Simulation summary

- PtHgCs2Cl6 (space group I4/mmm): r2SCAN+rVV10 energy offset between the first and second valence bands 0.22 eV
- ScTi2Mn9 (space group R-3m): r2SCAN net magnetic moment μ 0.55 μB per atom
- PuCu2Ra2Se5 (space group C2/m): r2SCAN+rVV10 shifted to the HSE06 gap refractive index extrapolated to infinite wavelength 3.48, electronic dielectric constant 12.1, index of refraction at 589 nm 2.63, birefringence in the long-wavelength limit 1.063, Δn at 589 nm 0.360, E_onset (direct absorption, α = 1/μm) 0.37 eV
- Sn2Cu6Ba (space group P4/mmm): r2SCAN number of electrons in occupied 5p states per Sn atom 3.5, Sn 5p-band center vs. E_F (occupied states) -2.58 eV